| compound | system | method | remark | result |
|---|---|---|---|---|
| Si vacancy near the interface of SiO2 on the polar faces of 4H-SiC (model 4) | SiO<sub>2</sub> on carbon-face (000-1) 4H-SiC, site in the SiC 3.8 Å away from interface 2, with 4 nearest-neighbour C | HSE06 | one site in one model; this method missed its lab check | C-13 A<sub>iso</sub> for the atom with the most unpaired spin in the -2 charge state 64.4 MHz |
| monoclinic HfO<sub>2</sub> | pair made of O-site C and Hf-site Si, charge +3, at a 3-fold site of O, C1 symmetry, atom: the defect's Si, with 4 O and 1 C as neighbours | r²SCAN | - | Einstein wavenumber ν̃_E in the stiffest direction with the remaining atoms held fixed 630 cm^-1; Einstein wavenumber along the intermediate principal axis (all other atoms fixed) 535 cm^-1; Einstein wavenumber along the softest principal axis (all other atoms fixed) 450 cm^-1 |
| platinum cluster (n = 4) on a graphene support | most stable flat-lying geometry | r²SCAN+rVV10 | the flat form may be barely stable, or a saddle | smallest Pt-Pt separation within the cluster 2.54 Å; shortest adsorbate–C(surface) distance 2.19 Å; net Bader charge of the cluster 0.22 e; Σm_Hirshfeld over the cluster atoms (spin only) 2.0 Bohr magnetons; adhesion energy relative to the free cluster frozen in its supported geometry (positive = bound) 0.89 eV |
| Pca2₁ Hf<sub>0.5</sub>Zr<sub>0.5</sub>O<sub>2</sub> with 6.25% Ni on cation sites, compensated by vacancies on 3.12% of O sites | stress-free cell, one SQS of composition Hf<sub>15</sub>Zr<sub>15</sub>Ni<sub>2</sub>O<sub>62</sub>, uniform +P to -P reversal, polar ↔ spacer layers | r²SCAN+rVV10 | - | transition-state volume per cation 33.45 Å³; calculated bandgap energy (at the transition state) 2.3 eV |
| a-In–Ga–Zn–O with cation ratio In:Ga:Zn = 1:1:2 | Zn atom (bonded to 4 O; to 5 O without the defect; 2.42 Å from the defect) at an O vacancy (charge +2; the missing O was bonded to 1 In, 1 Ga and 2 Zn; nearest metals Zn at 2.4 Å, In at 2.5 Å, Zn at 2.7 Å, Zn at 2.9 Å and Ga at 3.0 Å) | r²SCAN | such values missed their lab check; a learned potential made the glass; includes a lasting rearrangement of the glass | ⁶⁷Zn NMR quadrupolar coupling parameter C_Q 20.6 MHz; asymmetry η<sub>Q</sub> of the quadrupole coupling tensor 0.83 |
| BuPO3H2 adsorbed on bare Mo(110) | intact molecule, surface coverage 0.65 nm^-2 | rev-vdW-DF2 | the same calculation in r2SCAN+rVV10 missed its lab check | E<sub>ads</sub> (negative for stable adsorption) -1.79 eV |
| dissociative electron attachment to gas-phase RuF2Cl2 yielding RuFCl2⁻ + F | - | B2GP-PLYP-D3(BJ)//ωB97X-D3(BJ) | not checked against measurements; a ground state's spin is unsure | thermochemical threshold E<sub>th</sub>(0 K) -0.32 eV |
| amorphous In-Ga oxide (In:Ga = 1:2) | In atom (with a share of the trapped electrons; neighbours O at 2.14, 2.18, 2.19, 2.22 and 2.38 Å; nearest metal Ga at 2.68 Å; 1.9 Å from the defect) at an O vacancy (charge 0; the missing O was bonded to 2 In and 2 Ga; nearest metals Ga at 1.5 Å, In at 1.9 Å, In at 2.3 Å, Ga at 2.5 Å and Ga at 3.4 Å) | HSE06 ΔSCF on r²SCAN geometries | not checked against measurements; a learned potential made the glass | In 3d XPS binding energy shift vs. the mean over In atoms in the defect-free film -0.72 eV |